First-principles data

[HSE] an N dangling bond (backed by two Si) with added H near the interface of SiO2 on Si3N4 (model 2), 1.2 Å into the amorphous Si3N4 from interface 2 (remark: one site in one model; one charge is only metastable; a lower structure may be missing; this method missed its lab check): (+1/0) charge transition level above the a-Si₃N₄ VBM = -1.59 eV